| Formula | Symmetry | System | Functional | Remark | Surface energy [J/m²] | expt. |
|---|---|---|---|---|---|---|
| orthorhombic Ba2Ag2O5 (barium silver oxide) | Pna21 | (011) surface plane | r²SCAN+U+rVV10 | - | 0.75 | - |
| orthorhombic LiCaAs (lithium calcium arsenide) | Pnma | (001) surface plane | r²SCAN | - | 0.88 | - |
| trigonal Fe2Ge (iron germanide) | P-3m1 | (11-20) surface plane | r²SCAN | - | 1.11 | - |
| triclinic GeSi7 (010) | P1 | - | r²SCAN | may be polar | 1.58 | - |
| monoclinic intermetallic Fe3Ir4 (31-1) | C2/m | - | r²SCAN | - | 2.27 | - |
| tetragonal TaYBa2O6 (121) | - | - | r²SCAN | - | 1.37 | - |
| TlY(BO3)2 | R-3 | (10-14) surface | r²SCAN | - | 0.77 | - |
| triclinic SrSi7P10 (001) | P1 | - | r²SCAN | - | 0.73 | - |
| half-Heusler FeTiSb (210) | - | - | r²SCAN | - | 1.64 | - |
| monoclinic TiNb2C2 (titanium niobium carbide) | C2/c | (11-1) surface plane | r²SCAN | - | 2.32 | - |
| orthorhombic Hf3TiN4 (hafnium titanium nitride) | Cmmm | (021) surface plane | r²SCAN | - | 1.59 | - |
| trigonal Se (02-21) | P3121 | - | r²SCAN+rVV10 | - | 0.24 | Se (P3121): mean surface energy = 0.291 J/m² (sessile drop) |